Task: estimate the ωB97X-D3(BJ) result for the prereaction complex for gas-phase formation of RuH(CH2CHCHCH2)Cl(CO)2 from Ru(CH2CHCHCH2)(CO)2 and HCl by oxidative addition (OA) (multiplicity = 1).
Answer: S − ΣS(free reactants) at 298 K, 1 bar -130.7 J/(mol K) and net charge of the first reactant fragment from Hirshfeld population analysis -0.17 e

Q: What does ωB97X-D3(BJ) give for the product complex of the gas-phase protolysis Ir(C2H4)2Cp + N2H4 → Ir(NH2NH)(C2H4)2 + CpH (multiplicity = 1)?
A: The S − ΣS(free reactants) at 298 K, 1 bar is -198.8 J/(mol K) and the net charge of the first reactant fragment from Hirshfeld population analysis is -0.12 e.

Q: What does ωB97X-D3(BJ) give for an intermediate of the gas-phase reaction Al(CH3CH(CH3)O)(CH3)2 + cyclo[OSiH2OSiH2OSiH2OSiH2] → Al(OSiH2OSiH2OSiH2OSiH2OCH(CH3)2)(CH3)2 (singlet, with both the old and the new bonds; second reactant: a molecular model of a siloxane ring of four Si; surface modeled: silica)?
A: The S − ΣS(free reactants) at 298 K, 1 bar is -217.8 J/(mol K) and the net charge of the first reactant fragment from Hirshfeld population analysis is 0.06 e.

Q: What does ωB97X-D3(BJ) give for the product complex of the gas-phase ligand exchange IrF6 + SiH3N(CH3)2 → Ir(N(CH3)2)F5 + SiH3F (quartet)?
A: The S − ΣS(free reactants) at 298 K, 1 bar is -118.7 J/(mol K), the net charge of the first reactant fragment from Hirshfeld population analysis is -0.52 e and the α minus β electron population on the first reactant's atoms is 2.10.

Q: What does ωB97X-D3(BJ) give for an oxidative-addition intermediate for RhCl(CO)(g) + SiH2Cl2(g) → RhH(SiHCl2)Cl(CO)(g) (spin triplet, original bonds retained alongside the new ones)?
A: The S − ΣS(free reactants) at 298 K, 1 bar is -140.7 J/(mol K), the r_Rh–Cl (extra reactant–reactant bond) is 2.71 Å, the Mayer bond index of the additional Rh–Cl bond joining the two reactants is 0.27, the net charge of the first reactant fragment from Hirshfeld population analysis is -0.07 e and the α minus β electron population on the first reactant's atoms is 1.80.

Q: What does ωB97X-D3(BJ) give for the product complex of the gas-phase protolysis Ru(EtCp)(dmpd) + CH3OH → Ru(CH3O)(dmpd) + EtCpH (singlet; EtCpH: 1-ethylcyclopentadiene, dmpd: 2,4-dimethylpentadienyl)?
A: The S − ΣS(free reactants) at 298 K, 1 bar is -183.5 J/(mol K) and the net charge of the first reactant fragment from Hirshfeld population analysis is 0.29 e.

Q: What does ωB97X-D3(BJ) give for the reactant complex of the gas-phase reaction HfCp2Cl2 + B(OH)(OSiH3)2 → Hf(OB(OSiH3)2)Cp2Cl + HCl (singlet; second reactant: a molecular model of boron's hydroxyl; surface modeled: silica)?
A: The S − ΣS(free reactants) at 298 K, 1 bar is -173.9 J/(mol K) and the net charge of the first reactant fragment from Hirshfeld population analysis is 0.06 e.

Q: What does ωB97X-D3(BJ) give for the MoHCl4···SiCl(OSiH3)3 product complex formed from MoCl5 and SiH(OSiH3)3 in the gas phase (doublet; second reactant: a molecular model of a hydride; surface modeled: silica)?
A: The S − ΣS(free reactants) at 298 K, 1 bar is -200.7 J/(mol K), the r_Mo–O (extra reactant–reactant bond) is 2.42 Å, the Mayer bond index of the additional Mo–O bond joining the two reactants is 0.19, the net charge of the first reactant fragment from Hirshfeld population analysis is -0.04 e and the α minus β electron population on the first reactant's atoms is 1.01.

Q: What does ωB97X-D3(BJ) give for the exit-channel complex of the gas-phase TiF4 + SiH2Cl2 → Ti(SiHCl2)F3 + HF silylation (multiplicity = 1)?
A: The S − ΣS(free reactants) at 298 K, 1 bar is -130.5 J/(mol K) and the net charge of the first reactant fragment from Hirshfeld population analysis is -0.17 e.

Task: estimate the ωB97X-D3(BJ) result for the reactant complex of the gas-phase silylation MoBr4 + Si2H6 → Mo(SiH3)Br3 + SiH3Br (triplet).
Answer: S − ΣS(free reactants) at 298 K, 1 bar -141.8 J/(mol K), r_Mo–H (extra reactant–reactant bond) 1.96 Å, Mayer bond index of the additional Mo–H bond joining the two reactants 0.25, net charge of the first reactant fragment from Hirshfeld population analysis -0.01 e and α minus β electron population on the first reactant's atoms 1.97

Q: What does ωB97X-D3(BJ) give for the product complex of the gas-phase protolysis Rh(CH2CHCH2)3 + (CH3)3CNH2 → Rh((CH3)3CNH)(CH2CHCH2)2 + CH3CHCH2 (singlet)?
A: The S − ΣS(free reactants) at 298 K, 1 bar is -194.0 J/(mol K) and the net charge of the first reactant fragment from Hirshfeld population analysis is 0.25 e.

Q: What does ωB97X-D3(BJ) give for the reactant complex of the gas-phase ligand exchange SiH3N(CH3)2 + AlI3 → SiH3I + Al(N(CH3)2)I2 (multiplicity = 1)?
A: The S − ΣS(free reactants) at 298 K, 1 bar is -189.1 J/(mol K) and the net charge of the first reactant fragment from Hirshfeld population analysis is 0.27 e.

Q: What does ωB97X-D3(BJ) give for the reactant complex of the gas-phase reaction MoOF4 + cyclo[NHSiH2NHSiH2] → MoO(cyclo[NSiH2NHSiH2])F3 + HF (singlet; second reactant: a molecular model of a silazane ring of two Si; surface modeled: silicon nitride) (remark: a structure keeps a stray imaginary mode)?
A: The S − ΣS(free reactants) at 298 K, 1 bar is -169.4 J/(mol K).

Q: What does ωB97X-D3(BJ) give for the complex of MoH(O)2Br with Al(CH3)2Br formed when MoO2Br2 and AlH(CH3)2 exchange ligands in the gas phase (multiplicity = 1)?
A: The S − ΣS(free reactants) at 298 K, 1 bar is -175.8 J/(mol K), the r_O–Al (extra reactant–reactant bond) is 1.82 Å, the Mayer bond index of the additional O–Al bond joining the two reactants is 0.69 and the net charge of the first reactant fragment from Hirshfeld population analysis is -0.03 e.

Task: estimate the ωB97X-D3(BJ) result for an intermediate of the gas-phase ligand exchange Ir(acac)(CO)2 + SiH2Cl2 → IrCl(CO)2 + SiH2ClOC(CH3)(CHC(CH3)(O)) (singlet, with both the old and the new bonds; acac: acetylacetonate).
Answer: S − ΣS(free reactants) at 298 K, 1 bar -158.0 J/(mol K) and net charge of the first reactant fragment from Hirshfeld population analysis 0.11 e

Q: What does ωB97X-D3(BJ) give for the reactant-side complex (gas-phase ligand exchange, IrF6 + BH3 → IrHF5 + BH2F) (S = 3/2)?
A: The S − ΣS(free reactants) at 298 K, 1 bar is -97.0 J/(mol K), the net charge of the first reactant fragment from Hirshfeld population analysis is -0.27 e and the α minus β electron population on the first reactant's atoms is 2.08.

Task: estimate the ωB97X-D3(BJ) (ωB97X-V for some structures) result for the complex of MoH(O)F3 with AlH2F formed when MoOF4 and AlH3 exchange ligands in the gas phase (multiplicity = 1).
Answer: S − ΣS(free reactants) at 298 K, 1 bar -126.4 J/(mol K)

Q: What does ωB97X-D3(BJ) give for the reactant complex of the gas-phase oxidative addition MoCp2 + SiH2Cl2 → MoH(SiHCl2)Cp2 (triplet state)?
A: The S − ΣS(free reactants) at 298 K, 1 bar is -143.7 J/(mol K), the net charge of the first reactant fragment from Hirshfeld population analysis is -0.02 e and the α minus β electron population on the first reactant's atoms is 1.98.

Q: What does ωB97X-D3(BJ) give for the reactant complex of the gas-phase oxidative addition Ir(MeCp) + SiH2Cl2 → IrH(SiHCl2)(MeCp) (triplet state)?
A: The S − ΣS(free reactants) at 298 K, 1 bar is -162.4 J/(mol K), the r_Ir–Cl (extra reactant–reactant bond) is 2.39 Å, the Mayer bond index of the additional Ir–Cl bond joining the two reactants is 0.47, the net charge of the first reactant fragment from Hirshfeld population analysis is 0.08 e and the α minus β electron population on the first reactant's atoms is 1.53.

Task: estimate the ωB97X-D3(BJ) result for the reactant complex of the gas-phase oxidative addition CoCp(CO) + SiH2Cl2 → CoH(SiHCl2)Cp(CO) (triplet).
Answer: S − ΣS(free reactants) at 298 K, 1 bar -142.8 J/(mol K), r_Co–Cl (extra reactant–reactant bond) 2.71 Å, Mayer bond index of the additional Co–Cl bond joining the two reactants 0.18, net charge of the first reactant fragment from Hirshfeld population analysis -0.09 e and α minus β electron population on the first reactant's atoms 1.94

Q: What does ωB97X-D3(BJ) give for the complex of RhH(PF3)2 with AlH2Cl formed when RhCl(PF3)2 and AlH3 exchange ligands in the gas phase (multiplicity = 1)?
A: The S − ΣS(free reactants) at 298 K, 1 bar is -144.2 J/(mol K), the r_Rh–Al (extra reactant–reactant bond) is 2.47 Å, the Mayer bond index of the additional Rh–Al bond joining the two reactants is 0.52, the r_Rh–H (extra reactant–reactant bond) is 1.69 Å, the Mayer bond index of the additional Rh–H bond joining the two reactants is 0.48 and the net charge of the first reactant fragment from Hirshfeld population analysis is -0.07 e.

Task: estimate the ωB97X-D3(BJ) result for the complex of MoO2BrI with AlBrI2 formed when MoO2Br2 and AlI3 exchange ligands in the gas phase (multiplicity = 1).
Answer: S − ΣS(free reactants) at 298 K, 1 bar -178.9 J/(mol K), r_O–Al (extra reactant–reactant bond) 1.85 Å, Mayer bond index of the additional O–Al bond joining the two reactants 0.65 and net charge of the first reactant fragment from Hirshfeld population analysis 0.03 e

Q: What does ωB97X-D3(BJ) give for an intermediate of the gas-phase ligand exchange MoCl4 + AlI3 → MoCl3I + AlClI2 (triplet, with both the old and the new bonds)?
A: The S − ΣS(free reactants) at 298 K, 1 bar is -166.3 J/(mol K), the net charge of the first reactant fragment from Hirshfeld population analysis is -0.04 e and the α minus β electron population on the first reactant's atoms is 1.96.

Q: What does ωB97X-D3(BJ) give for the product complex (PC) for the abstraction TaCl5(g) + SiH3(g) → TaCl4(g) + SiH3Cl(g) (2S+1 = 2)?
A: The S − ΣS(free reactants) at 298 K, 1 bar is -124.1 J/(mol K), the net charge of the first reactant fragment from Hirshfeld population analysis is -0.18 e and the α minus β electron population on the first reactant's atoms is 0.99.

Task: estimate the ωB97X-D3(BJ) result for the product complex of the gas-phase ligand exchange RhCp(CO)2 + AlH3 → RhH(CO)2 + AlH2Cp (multiplicity = 1).
Answer: S − ΣS(free reactants) at 298 K, 1 bar -137.5 J/(mol K), r_Rh–Al (extra reactant–reactant bond) 2.52 Å, Mayer bond index of the additional Rh–Al bond joining the two reactants 0.44, r_Rh–H (extra reactant–reactant bond) 1.67 Å, Mayer bond index of the additional Rh–H bond joining the two reactants 0.50 and net charge of the first reactant fragment from Hirshfeld population analysis 0.01 e

Task: estimate the ωB97X-D3(BJ) result for the reactant-side complex (gas-phase ligand exchange, AlH(CH3)2 + AlI3 → Al(CH3)2I + AlHI2) (multiplicity = 1).
Answer: S − ΣS(free reactants) at 298 K, 1 bar -183.7 J/(mol K), bond length d_Al–Al of the additional intermolecular bond between the reactants 2.82 Å, aluminum–aluminum Mayer bond order for the additional bond joining the two reactants 0.16, r_C–Al (extra reactant–reactant bond) 2.06 Å, Mayer bond index of the additional C–Al bond joining the two reactants 0.76 and net charge of the first reactant fragment from Hirshfeld population analysis 0.04 e

Task: estimate the ωB97X-D3(BJ) result for the reactant-side complex in the gas-phase protolytic ligand exchange AlCl3 + (CH3)3CNH2 → Al((CH3)3CNH)Cl2 + HCl (multiplicity = 1).
Answer: S − ΣS(free reactants) at 298 K, 1 bar -166.6 J/(mol K) and net charge of the first reactant fragment from Hirshfeld population analysis -0.35 e

Q: What does ωB97X-D3(BJ) give for an intermediate of the gas-phase ligand exchange Mo(CH2CHCH2)Cp(CO)2 + AlCl3 → MoCpCl(CO)2 + Al(CH2CHCH2)Cl2 (on the singlet surface, new bonds made with the old ones still present)?
A: The S − ΣS(free reactants) at 298 K, 1 bar is -183.2 J/(mol K) and the net charge of the first reactant fragment from Hirshfeld population analysis is 0.28 e.

Q: What does ωB97X-D3(BJ) give for the product complex of the gas-phase abstraction AlH(CH3)2 + NH2 → Al(CH3)2 + NH3 (doublet)?
A: The S − ΣS(free reactants) at 298 K, 1 bar is -144.6 J/(mol K), the r_Al–N (extra reactant–reactant bond) is 2.10 Å, the Mayer bond index of the additional Al–N bond joining the two reactants is 0.45, the net charge of the first reactant fragment from Hirshfeld population analysis is -0.14 e and the α minus β electron population on the first reactant's atoms is 0.95.

Q: What does ωB97X-D3(BJ) give for the pre-reactive complex in the gas-phase insertion reaction of MoO2F2 with SiCl2 to give MoO2(SiCl2F)F (multiplicity = 1)?
A: The S − ΣS(free reactants) at 298 K, 1 bar is -167.0 J/(mol K), the r_Mo–Cl (extra reactant–reactant bond) is 2.67 Å, the Mayer bond index of the additional Mo–Cl bond joining the two reactants is 0.47, the r_O–Si (extra reactant–reactant bond) is 1.91 Å, the Mayer bond index of the additional O–Si bond joining the two reactants is 0.59 and the net charge of the first reactant fragment from Hirshfeld population analysis is 0.10 e.

Q: What does ωB97X-D3(BJ) give for the prereaction complex for gas-phase formation of CuH(OH)Cl from CuCl and H2O by oxidative addition (OA) (multiplicity = 1)?
A: The S − ΣS(free reactants) at 298 K, 1 bar is -122.7 J/(mol K) and the net charge of the first reactant fragment from Hirshfeld population analysis is -0.20 e.

Task: estimate the ωB97X-D3(BJ) result for the reactant complex of the gas-phase reaction Si(CH3)3(NHSi(CH3)3) + Si(O)(OSiH3)3 → Si(CH2)(CH3)2(NHSi(CH3)3) + Si(OH)(OSiH3)3 (doublet; second reactant: a molecular model of a non-bridging oxygen, which is an Si-O radical; surface modeled: silica).
Answer: S − ΣS(free reactants) at 298 K, 1 bar -225.8 J/(mol K), r_N–O (extra reactant–reactant bond) 2.16 Å, Mayer bond index of the additional N–O bond joining the two reactants 0.34, net charge of the first reactant fragment from Hirshfeld population analysis 0.34 e and α minus β electron population on the first reactant's atoms 0.54